DFT results

Crystal	Space group	Case	Method	Remark	Result
MnFeCo2	P2/m, No. 10	+1.2% biaxial strain in the (010) plane	GGA-PBEsol	-	lattice constant a 2.458 Å; lattice constant b 3.915 Å; lattice constant c 4.670 Å; density 8.557 g/cm³; mean distance to the nearest neighbour 2.404 Å; shortest distance from Fe to its first shell of neighbours 2.399 Å
W3GeSi5	Cm, No. 8	-	GGA-PBEsol	-	lattice constant a 12.05 Å; lattice constant b 4.556 Å; lattice constant c 4.550 Å; density 10.35 g/cm³; mean distance to the nearest neighbour 2.596 Å; β of the conventional cell 100.8 °
In6AlP4As3	R3m, No. 160	-	r²SCAN	-	electron effective mass 0.06 m_e
Mg3Cd3S4Se2	Cm, No. 8	-	GGA-PBEsol	-	formation energy -0.9 eV/atom
LaYAl2O6	R32, No. 155	-1.5% biaxial strain in the (0001) plane	LDA	-	calculated smallest direct gap 4.498 eV
Ga3AlB2N6	Cm, No. 8	at 8 GPa	GGA-PBEsol	-	hole mass (harmonic mean over directions) 0.703 m_e
WMoSe2Te2	P-6m2, No. 187	-	rVV10	doubtful: it includes the strain energy of another functional's geometry	formation energy -0.2 eV/atom
YInGa2N4	R3m, No. 160	-	GGA-PBEsol	-	electron effective mass 0.26 m_e
Ba2ZrTiO6	P4/mmm	+2.4% uniaxial strain along [110]	GGA-PBE	-	lattice constant a 4.187 Å; lattice constant c 8.179 Å; density 5.906 g/cm³; mean distance to the nearest neighbour 2.204 Å; shortest distance from O to its first shell of neighbours 1.948 Å; longest distance from O to its first shell of neighbours 2.141 Å
Sn5MgO6	P4mm, No. 99	+0.8% biaxial strain in the (001) plane	r²SCAN+D3(BJ)	-	lattice constant a 3.850 Å; lattice constant c 14.12 Å; density 5.662 g/cm³; mean distance to the nearest neighbour 2.163 Å; shortest distance from O to its first shell of neighbours 1.971 Å; longest distance from O to its first shell of neighbours 2.254 Å
CuAu-type In0.5Ga0.5As	-	-	revPBE	-	lowest optical phonon at the zone centre (negative if imaginary) 60.77 cm⁻¹
Te3MoO12	Pmm2, No. 25	-	GGA-PBEsol	-	formation energy -1.0 eV/atom
TaTiCo6Al4	Pmm2, No. 25	-1.5% biaxial strain in the (001) plane, other dimensions held	GGA-PBE	-	density of states within about 0.4 eV of the Fermi level 0.530 states/eV per atom; spin polarisation near the Fermi level 27.33 %; largest spin moment on one atom 0.601 μB; energy relative to the unstrained cell 7.337 meV/atom; mean in-plane stress, positive in tension -6.366 GPa
Mg2CdZnO4	Pm, No. 6	-	LDA	doubtful: it includes the strain energy of another functional's geometry	formation energy -2.0 eV/atom
ZrNbN2	I41/amd, No. 141	-	r²SCAN	-	density of states at the Fermi level 0.433 states/eV per atom
Mn5S4Se	R3m	on the lattice of Cd5S4Se	GGA-PBE	doubtful	electron effective mass 3.10 m_e
TmN	Fm-3m	-	SevenNet-l3i5 (machine-learned potential)	-	shear modulus (Hill average) 124.0 GPa; Young's modulus (Hill average) 300.1 GPa; elastic constant C11 338.9 GPa; elastic constant C12 89.01 GPa; elastic constant C44 123.4 GPa; Poisson's ratio (Hill average) 0.210
LiGaSSe	I212121, No. 24	-	GGA-PBEsol	-	formation energy -1.0 eV/atom
CdIn2HfO6	P-6m2, No. 187	-	SevenNet-l3i5 (machine-learned potential)	-	formation energy -1.8 eV/atom
CoCl2	-	2D form, +2% uniaxial strain along a shortest lattice vector	r²SCAN	-	ionization potential 7.0 eV
LuScO3	P3m1, No. 156	-	LDA	-	formation energy -4.0 eV/atom
Mg3Zn5Se2Te6	R3m, No. 160	-	PET-OMat-S (machine-learned potential)	-	formation energy -0.7 eV/atom
CSiO4	C2, No. 5	-	revPBE	doubtful	hole mass (harmonic mean over directions) 3.106 m_e
Ga4Al2P5As	Pmm2, No. 25	-	PBE0@PBE	-	calculated smallest direct gap 2.893 eV